First-principles data

compound  case  method  remark  Np↑ − Np↓ in the atom's PAW sphere [electrons]
baddeleyite-type hafnium dioxide  substitutional S on the O site adjacent to substitutional Lu on the Hf site, charge 0, spin 1/2, on the O site with 3 Hf at a mean 2.08 Å, about C1 symmetry, nucleus: O with 3 Hf at 2.06 to 2.23 Å and 1 S at 2.35 Å, 2.35 Å from the atom with the most spin  DFT-HSE06  this charge is never the stable one  0.240